First-principles data

When the recoil ejection of ZnBr from the surface of reconstructed a-InGaZnO<sub>4</sub> surface with OH, where Br has displaced OH at 6.9 per square nanometre (kick along the outward normal to the group ZnBr as a whole with ligands that it shared with its neighbours, which has 2 Zn-O, 1 Zn-Br, 1 Br-In and 1 Br-Zn bonds to the surface and whose Zn lies 1.66 Å below the highest atom, 1.16 nm² cell at 0 K) is calculated with r2SCAN molecular dynamics (remark: not checked against measurements; may be off, as the trajectory didn't conserve energy well; it passes close to another atom; a learned potential made the glass; the threshold for a recoil of one of its atoms alone could be quite different), the recoil energy threshold for removal of Zn as ZnBr<sub>2</sub> is 4.53 eV.
We ran r2SCAN+rVV10 on an N atom (in a molecule with no bond to the surface; bonded to H and 2 C; accepting an H bond from O, donating an H bond to O) of intact adsorbed HNMe2 on Si(100)-(2×1), with one OH and one H on each dimer, and every OH on the same side of the row (coverage 0.85 per nm²) (remark: the surface is metastable, as it has a lower form) and found that its d(N–H) is 1.02 angstrom, its d(N–C) is 1.46 angstrom, its H···acceptor distance of the hydrogen bond accepted from O is 1.55 angstrom, its H···O distance as donor D in D–H···O is 1.99 angstrom and its height z (z = 0 at the top heavy atom of the adsorbate-free surface) is 1.5 angstrom.
We ran r2SCAN+rVV10 on rescaled r2SCAN geometries on Br at a vacancy trap on the Si sublattice of rhodium silicide in Pnma (Br next to 6 Rh and 4 Si, including the vacancy's formation, Br taken from HBr with release of H2, removed Si referred to the pure element) (remark: not checked against measurements) and found that its dissolution energy neglecting zero-point vibrations is 3.77 eV and its solution energy including r2SCAN zero-point energy is 3.77 eV.
We ran HSE06 ΔSCF on r2SCAN+rVV10 geometries on an Ir atom (in a molecule with no bond to the surface; bonded to 9 C) of intact adsorbed (1,3-cyclohexadiene)(methylcyclopentadienyl)iridium on α-cristobalite SiO2(101) with 4.9 single silanols per nm² (coverage 0.61 per nm²) (remark: not checked against measurements; less sure for a transition metal in a compound) and found that its core-level Ir 4f7/2 binding-energy shift (relative to Ir bonded to 9 C in gaseous Ir(MeCp)(chd)) is 0.11 eV.
When germanium nitride in P6<sub>3</sub>/m (β-Si3N4-type structure, in shear on (01-10) along [0001], other stresses relaxed) is calculated with RPBE, the shear stress (true) at 1.4% applied shear strain is 0.93 GPa, the shear stress (true) at 3.5% applied shear strain is 2.30 GPa, the shear stress (true) at 7% applied shear strain is 4.54 GPa, the shear stress (true) at 10.5% applied shear strain is 6.63 GPa, the shear stress (true) at 14% applied shear strain is 8.58 GPa and the shear stress (true) at 17.5% applied shear strain is 10.2 GPa.
When B at a vacancy trap on the N sublattice of Nb<sub>4</sub>N<sub>3</sub> in I4/mmm (the lowest of the inequivalent N sites, B next to 6 Nb, including the vacancy's formation, B taken from α-rhombohedral B, removed N referred to the pure element) is calculated with RPBE on rescaled r2SCAN geometries (remark: not checked against measurements; a site further from the vacancy may bind it more), the dissolution energy neglecting zero-point vibrations is 1.00 eV.
When a Ga atom (bonded to 4 O at 1.81 to 1.90 Å) in a-In–Ga–Zn–O with cation ratio In:Ga:Zn = 3:2:1 (defect-free, quenched sample 7) is calculated with HSE06 on r2SCAN geometries (remark: such values missed their lab check; a learned potential made the glass; the sign means little, as η is near 1), the ⁷¹Ga NMR quadrupolar coupling parameter C_Q is 13.9 MHz.
When the reaction Ru(acac)2(CO)2* → Ru(acac)2(CO)* + CO* on Ru(10-15) precovered with 4.1 CH3 per nm² (1.69 nm² cell, acac: acetylacetonate) is calculated with RPBE//rev-vdW-DF2 (remark: any barrier to entering the layer is left out), the E<sub>TS</sub> relative to the gas-phase reactant is 1.54 eV.
We ran r2SCAN ΔSCF on r2SCAN+rVV10 geometries on a surface W atom (bonded to 10 W, and to Cl of the adsorbate; level with the adsorbate-free surface's top heavy atom; one of 6 alike) beside reacted PCl3 (split into P (on W) and 3 × Cl (on W)) on adsorbate-free W(110) (coverage 0.88 per nm²) (remark: its lab check passed, but had no case like this; other products may be lower) and found that its binding energy of the W 4f7/2 photoemission line (zero at the Fermi level, calibrated using one measured line) is 31.26 eV, its W 4f7/2 core-level shift with respect to the substrate line is -0.13 eV, its initial-state W 4f7/2 chemical shift referenced to the substrate signal is 0.01 eV and its screening component of the substrate-referenced tungsten 4f7/2 binding-energy shift is -0.14 eV.
We ran RPBE//r2SCAN+rVV10 on the reaction SiH3* → SiH2* + H* (decomposition of an adsorbed fragment; the group's H moves to a surface Si atom that is three or more bonds from its site) at the two atoms of one dimer (Si-SiH3 and Si-H) on otherwise bare Si(001)-(2×1) with one Ge atom immediately beneath the site (2.36 nm² cell) (remark: r2SCAN+rVV10 missed its lab check on barriers; a bare dimer is flat rather than buckled in some state; a spin crossing wasn't calculated; a structure isn't fully relaxed) and found that its activation energy barrier (E<sub>a</sub>) is 1.15 eV and its reverse activation energy is 0.41 eV.
When a single Fe adatom at a close-packed step of Ir(100) is calculated with transition-state theory on PBEsol with r2SCAN+rVV10's prefactor (remark: the same calculation in r2SCAN+rVV10 missed its lab check on barriers), the intralayer hop rate per path on the terrace, 25 °C is 1.6e-05 s⁻¹, the intralayer hop rate per path on the terrace, 100 °C is 0.052 s⁻¹, the intralayer hop rate per path on the terrace, 250 °C is 510 s⁻¹ and the intralayer hop rate per path on the terrace, 400 °C is 83000 s⁻¹.
When a gallium substitutional on nitrogen (Ga<sub>N</sub>) in diniobium nitride in P-31m (the lowest of the inequivalent sites, rich limits set by the pure elements or spontaneous vacancies, ignoring other compounds) is calculated with optB86b-vdW on r2SCAN geometries (remark: not checked against measurements), the heat of solution of bulk gallium at the Nb-rich limit is 2.93 eV and the heat of solution of bulk gallium at the N-rich limit is 6.08 eV.
We ran transition-state theory with Eckart tunneling on r2SCAN-D4//ωB97X-D3(BJ) on the gas-phase proton-transfer reaction Sn(CH<sub>3</sub>O)<sub>2</sub>(CH<sub>3</sub>)<sub>2</sub> + CH<sub>3</sub>OH → Sn(CH<sub>3</sub>O)<sub>3</sub>(CH<sub>3</sub>) + CH<sub>4</sub> (remark: the same calculation in ωB97M-V missed its lab check on rates) and found that its log10 k at 100 °C (high-pressure limit, k in cm³ molecule⁻¹ s⁻¹) is -28.5, its log10 k at 200 °C (high-pressure limit, k in cm³ molecule⁻¹ s⁻¹) is -25.7, its log10 k at 300 °C (high-pressure limit, k in cm³ molecule⁻¹ s⁻¹) is -23.7 and its log10 k at 400 °C (high-pressure limit, k in cm³ molecule⁻¹ s⁻¹) is -22.3.
When the aqueous cleavage of the Ta-O bond of TaO(OH)2-OTaO(OH)2 (a cluster model of Ta2O5) by oxalic acid (3 further explicit waters, etchant at 1 mol/L, a path on which the metal first binds the new group) is calculated with ωB97M-V/C-PCM//B3LYP-D4 (remark: this method missed its lab check; includes the metal's uptake of water; the metal may hold too few waters; forms with a further bridge, which can be much lower, were left out), the relative Gibbs energy of IM3 (bond unbroken, new non-aqua ligand on the metal center, separated reactants = 0, 25 °C) is -162.5 kJ mol⁻¹, the free energy of the Ta–O bond-breaking transition state TS4 relative to the isolated reactants at 25 °C is -118.9 kJ mol⁻¹ and the Gibbs free energy of the product complex relative to the separated reactants at 25 °C is -160.2 kJ mol⁻¹.
We ran PBEsol on r2SCAN geometries on Sb on Si's site in NiSi in Pnma (remark: not checked against measurements) and found that its solution energy of Sb relative to bulk Sb and bulk Si is 1.70 eV.
When Ti migration by the vacancy mechanism in Mo3Si in Pm-3n (on Mo's site, paired with a vacancy of Mo) is calculated with optB86b-vdW on r2SCAN geometries (remark: the same calculation in r2SCAN missed its lab check), the activation energy for diffusion with a frozen-in vacancy concentration is 3.06 eV.